DFT results

GGA-PBEsol predicts that rhombohedral PbSnSSe (R-3m) (under biaxial strain of -3% in the (0001) plane) has a strain-induced change in total energy of 11.96 meV atom⁻¹ and a mean in-plane stress σ_∥ (positive = tensile) of -2.479 GPa.
HSE predicts that monoclinic YAl2GaN4 (Pm) has an enthalpy of formation of -1.1 eV atom⁻¹.